Calculated properties

MoO(OH)I2* + H* → MoOI2* + H2O* on Mo(110) | optB88-vdW//rev-vdW-DF2 (remark: the same calculation in rev-vdW-DF2 missed its lab check; only an estimate, as no saddle converged; further bonds break past the saddle) | activation barrier from the separately adsorbed reactants 1.37 eV
CH2C(C)C(CH)CH2* + O* → CH2C(C)C(C)CH2* + OH* on Ru(10-15) | RPBE//rev-vdW-DF2 | activation barrier from the separately adsorbed reactants 1.55 eV